As on Si's site next to As on Si's site in alpha-quartz SiO2 (space group P3221) (charge +1, spin 1/2, about C1 symmetry, nucleus: As with 4 O at 1.71 to 2.00 Å, part of the defect and with the most spin) was studied in DD-PBE0 on HSE06 geometries (remark: this charge is never the stable one), where its ⁷⁵As nuclear quadrupole coupling constant equals -109 MHz and its net spin within the atom's Voronoi cell equals 0.389 electrons.
Within LAK on r2SCAN geometries, an O atom (bonded to 3 In; 2.06 Å from the defect) at interstitial H (charge +1; as a hydroxyl; nearest metals Zn at 2.4 Å, In at 2.5 Å, Zn at 2.5 Å, In at 2.6 Å and In at 2.6 Å) in amorphous In-Ga-Zn oxide (In:Ga:Zn = 4:2:3) (remark: such values missed their lab check; a learned potential made the glass) is found to have a ¹⁷O quadrupolar coupling constant C_Q of 4.95 MHz.
A C atom (bonded to 2 H and 2 C; one of 2 alike) of intact adsorbed butanal on am-HfO2 with a surface OH concentration of 6.7 per nm² (surface coverage 0.84 nm⁻²) was studied in PBEsol ΔSCF on r2SCAN+rVV10 geometries (remark: not checked against measurements; one small patch, and a learned potential made the glass; a bond of the surface opens), where its core-level C 1s binding-energy shift (relative to C bonded to 2 H and 2 C in gaseous butanal, 1.52 and 1.52 Å from its heavy neighbours) equals -1.50 eV.
Within r2SCAN ΔSCF on r2SCAN+rVV10 geometries, an O atom (bonded to H and O, and to Zn of the surface; donating an H bond to O) of intact adsorbed H2O2 on clean amorphous InGaZnO4 (surface coverage 0.86 nm⁻²) (remark: not checked against measurements; one small patch, and a learned potential made the glass; at best metastable, as a reacted form is lower) is found to have an initial-state part of the O 1s shift (relative to O bonded to H and O in gaseous H2O2) of 1.10 eV.
the reaction N2H4* → NH2NH* + H* on Ru(0001) precovered with 0.6 cymene per nm² (1.59 nm² cell, cymene: p-cymene) was studied in harmonic transition-state theory on r2SCAN+rVV10//rev-vdW-DF2 (remark: the same calculation in rev-vdW-DF2 missed its lab check on clean surfaces' barriers), where its decadic logarithm of the forward rate coefficient in s⁻¹ at 200 °C equals 5.7, its decadic logarithm of the forward rate coefficient in s⁻¹ at 300 °C equals 7.0, its decadic logarithm of the forward rate coefficient in s⁻¹ at 400 °C equals 8.0 and its log10(k_rev/s⁻¹) at 300 °C, per site at unit coverages equals -1.1.
P on In's site in wurtzite InN (space group P63mc) (charge +2, no free-carrier scattering, averaged over directions) was studied in HSE06 (partly with r2SCAN force constants) + T-matrix and Boltzmann transport (remark: the same calculation in r2SCAN missed its lab check on dopants that give free carriers; the defect's scattering is probably a little low), where its defect density required to reduce the lattice thermal conductivity by 10% at 300 K equals 3.9e+18 cm⁻³ and its defect density required to reduce the lattice thermal conductivity by 50% at 300 K equals 7.5e+19 cm⁻³.
Substitutional Mg on the Al site at the (10-10) IDB* in AlN (space group P6_3mc, #186) (in the q = -1 charge state) was studied in HSE06 on r2SCAN geometries (remark: not checked against measurements), where its segregation energy at the site closest to the fault plane (negative = bound) equals -0.077 eV.
Within transition-state theory on HSE06-D3(BJ)//r2SCAN+rVV10, the reaction SiHCl3(g) → SiCl3* + H* (dissociative adsorption) at the two atoms of one dimer (bare Si and bare Si) on adsorbate-free Si(001)-(2×1) (periodic surface cell, 2.36 nm²) (remark: r2SCAN+rVV10 missed its lab check on barriers) is found to have a log k (base 10, s⁻¹) referenced to the adsorbed state, T = 800 °C of 10.7 and a log k (base 10, s⁻¹) referenced to the adsorbed state, T = 1000 °C of 10.9.
Within HSE06, an adatom of F on free-standing monolayer GeS (puckered) (remark: such values missed their lab check) is found to have a (+/-) thermodynamic transition level above the valence band edge of 1.12 eV, a (+/-) thermodynamic transition level below the conduction band edge of 1.34 eV and an ε(+1/-1) − E_vac of -4.47 eV.
Within PBEsol at r2SCAN's lattice, the H interstitial (H_i) in zinc blende AlAs (charge +1, Cs but nearly C3v symmetry, local vibrational mode: the 2nd highest of 6) (remark: may lie within the host's longitudinal optical band) is found to have an ω_harm (64-site cell, 1 k-point) of 408 cm⁻¹.
Within harmonic transition-state theory on rev-vdW-DF2, Ta(CH3CH(CH2)CH3)Cl4(ad) → TaCl4(ad) + CH3CH(CH2)CH3(ad) on Al3Ta(110) (Al-terminated) (remark: this method missed its lab check on barriers) is found to have a decadic logarithm of the forward rate coefficient in s⁻¹ at 200 °C of 7.9, a decadic logarithm of the forward rate coefficient in s⁻¹ at 300 °C of 8.8 and a decadic logarithm of the forward rate coefficient in s⁻¹ at 400 °C of 9.4.
Within GGA-PBEsol, Rh (space group Fm-3m, #225) (relaxed [111] tensile loading at a fixed hydrostatic pressure of 8 GPa, with the pressurized crystal as the stress and strain reference) (remark: not checked against measurements; in r2SCAN an instability sets in before the peak) is found to have an ideal tensile strength (ITS, first local maximum in true stress) of 50.1 GPa and an engineering tensile strain at peak stress of 22.5 %.
Within HISS, an interstitial O2 molecule in amorphous Ga2O3 (at a site beside a void where it rests at charge 0 as a triplet O2 molecule, with O bonded to no metal, and O bonded to no metal, Fermi level at the conduction band minimum, against O2 gas) (remark: a learned potential made the glass; not checked against measurements, and a related check on crystals missed; without dispersion; one site in one model) is found to have a charged-state formation energy (q = 0) of 0.54 eV, a charged-state formation energy (q = -1) of -1.02 eV and a charged-state formation energy (q = -2) of -2.25 eV.
Within r2SCAN+rVV10, the reaction Mo(C6H6)2 → C12H11Mo* + H* (by C-H scission) on clean Co(0001) (simulation cell cross-section 0.84 nm²) (remark: crowded by its periodic images) is found to have a C–H separation at the saddle point for the bond that breaks of 1.56 angstrom, a lower bound on the imaginary frequency of the transition state of 870 cm⁻¹ and a zero-point correction to the activation energy measured from the separated reactants of -0.30 eV.
Within PBEsol + Boltzmann transport with a constant mean free path, TiGeSb (space group P4/nmm, #129) (relaxed using the r2SCAN functional) (remark: the same calculation in r2SCAN missed its lab check; so anisotropic that a polycrystal's value can lie far from the mean) is found to have an apparent carrier density 1/(e·abs(⟨RH⟩)) at 295 K of 1.87 ×10²² cm⁻³ and a Hall mobility per nm of mean free path at 295 K of 1.98 cm² V⁻¹ s⁻¹.
Within DD-RSH-CAM, a Mg-for-Al substitution (Mg_Al) in ordered In0.125Al0.875N (space group Cm, #8) (alloy with ordered site occupancy, 2a crystallographic site with 4 adjacent nitrogen atoms, 1.91 Å away on average) (remark: this method missed its lab check on levels) is found to have a ZPL (e⁻ capture at q = 0) of 4.10 eV, a relaxation energy for electron capture in charge state 0 of 0.69 eV, a ⟨ħω⟩ (e⁻ capture, initial q = 0) of 68 meV, a lower limit of the Huang-Rhys parameter for electron capture at q = 0 of 10.2, a configuration-coordinate crossing-point barrier for electron capture by the 0 charge state of 4.19 eV and an emission peak energy for radiative electron capture in charge state 0 of 3.41 eV.